Simulation summary

r²SCAN predicts that Ir2AuSn4 in R-3m has a states at Fermi level with spin-orbit coupling of 0.37 per eV per atom.

r2SCAN+U shifted to the HSE06 gap gives Tl2InVF6 in P-1 a refractive index at 589 nm (at 52° from c) of 1.85, a refractive index at 589 nm (at 58° from a) of 1.91 and a refractive index at 589 nm (at 36° from b) of 1.92.